r²SCAN gives Al on Ga's site with added F near the interface of amorphous SiO2 on amorphous InGaZnO4 (model 2) (4.1 Å into the amorphous InGaZnO4 from interface 1) (remark: one site in one model; shallow levels aren't counted; includes a wider rearrangement of the stack) an equilibrium charge state for E_F = E_VBM of a-InGaZnO4 of 1 e and a q at E_F = E_CBM of amorphous InGaZnO4 of -1 e.

HSE06 gives an O vacancy with 2 N in place of 2 O beside it near the interface of amorphous Al2O3 on amorphous InGaZnO4 (in the amorphous Al2O3, 1.2 Å away from interface 1) (remark: one site in one model; shallow levels aren't counted; the defect moves or rebonds away from this site; includes a wider rearrangement of the stack) an equilibrium charge state for E_F = E_VBM of a-InGaZnO4 of 4 e and a q at E_F = E_CBM of amorphous InGaZnO4 of 0.00 e.

r²SCAN gives Hf-site Si near the a-HfO2/a-InGaZnO4 interface (at a depth of 2.5 Å in amorphous HfO2 from interface 2, 6-fold coordinated by O) (remark: one site in one model; shallow levels aren't counted; includes a wider rearrangement of the stack) an equilibrium charge state for E_F = E_VBM of a-InGaZnO4 of 2 e and a q at E_F = E_CBM of amorphous InGaZnO4 of 0.00 e.